Computed values

With r2SCAN, we obtain for the neutral gallium vacancy (Vac$_{Ga}$) (site 1 of 2) in orthorhombic V$_{12}$Ga$_3$Sn (#47) (32-atom cell) an average outward movement of the atoms coordinating the defect site of -0.058 Å and a largest host-atom relaxation distance of 0.147 Å. Calculations on the (110) surface of RuPtNiAl3 (P4mm) (4.3 Å film) with PBEsol yield a work function of 4.89 eV.